{"compound": "two-step thermal ALD of Mo on Mo(111) (first CpMo(CO)2(NO), then N2H4)", "system": "doses: 10 Pa for 2 s then 100 Pa for 10 s, with 5 s purges", "method": "a mean-field microkinetic model on rev-vdW-DF2 (worse than guessing on published processes)", "remark": "this model missed its lab check; the precursor already loosens a ligand as it lands; the model has no sink for the precursor's carbon, so any that stays limits growth; saturation is unsure, as dense layers rebuild the surface; no growth of Mo, with solid Mo2C favoured; that may be false, as this functional puts deposition too far uphill", "net Mo growth per cycle (400 °C) [atoms/nm²]": 0.00}